Calculated properties

## Ir2Mo2Si3Ge (space group P4mm)
hybrid DFT (HSE06) results
V/N: 14 Å³ per atom

## Lu3Ru2Al (space group P4/mmm)
PET-OMAD-S (machine-learned potential) results
formation energy from the elements: -0.4 eV per atom

## Ge2H4O2SSe (space group Pc), at p = 2 GPa
r²SCAN+D3(BJ)-ATM results
V/N: 13 Å³ per atom

## Hf3NbO8 (space group Cmmm), +1.5% uniaxial strain along [010]
DFT (r2SCAN) results
maximum distance from Nb to its first-shell neighbors: 2.180 Å
average lateral strain: -0.303 %

## β-ZrSi, -3% axial strain along [001] at fixed cross-section
HISS results
D(E) averaged from about 0.2 eV below to about 0.2 eV above E_F: 0.210 states/eV per atom
average Fermi velocity: 6.193 10⁵ m/s
E(ε) − E(0): 14.51 meV/atom
uniaxial tensile stress (negative in compression): -9.314 GPa

## NbGe2 (space group I4/mmm), (001)-plane biaxial strain: -1.5%
hybrid DFT (HSE06) results
D(E) averaged from about 0.2 eV below to about 0.2 eV above E_F: 0.241 states/eV per atom
average Fermi velocity: 8.472 10⁵ m/s
E(ε) − E(0): 8.621 meV/atom
mean in-plane stress (negative in compression): -5.489 GPa

## CH3F (space group P2_1/c), at p = 4 GPa
DD-RSH-CAM results
remark: doubtful: the cells may differ in a second way, such as a distortion that only some of them made, so their differences needn't come from the stated change
calculated bandgap energy: 12.7 eV

## Cd2HgSSe2 (space group Cmc2_1)
SevenNet-l3i5 (machine-learned potential) results
G_VRH: 13.71 GPa
isotropic Young's modulus in the Voigt–Reuss–Hill (VRH) scheme: 37.55 GPa
ν (Hill average): 0.369
v_L (polycrystal): 3.353 km s⁻¹
polycrystalline shear wave velocity: 1.527 km s⁻¹
elastic Debye temperature θ_D: 166.9 K